According to r2SCAN on HSE06 geometries, the vacancy-Nb pair (VO–NbZr) in m-O2Zr (charge -1, spin 1, on the O site with 4 Zr at a mean 2.21 Å, about C1 symmetry, nucleus: Nb with 6 O at 2.12 to 2.27 Å, part of the defect and with the most spin) (remark: transition-metal guests' couplings missed their lab check; much of the isotropic part may be the PAW potential's error; the PAW potential put a test molecule's isotropic part far off; the orbital term is left out, and may be large; in a test radical the isotropic part was over 25% off the all-electron value) has an isotropic HFCC of niobium-93 of -156 MHz. At the HSE06 level, F on O's site next to Nb on Hf's site in monoclinic HfO2 (P21/c) (charge -1, spin 1/2, on the O site with 3 Hf at a mean 2.08 Å, about C1 symmetry, nucleus: Nb with 6 O at 2.10 to 2.28 Å and 1 F at 2.24 Å, part of the defect and with the most spin) (remark: transition-metal guests' couplings missed their lab check; this charge is never the stable one; much of the isotropic part may be the PAW potential's error; the PAW potential put a test molecule's isotropic part far off; the orbital term is left out, and may be large) shows an isotropic HFCC of niobium-93 of -406 MHz.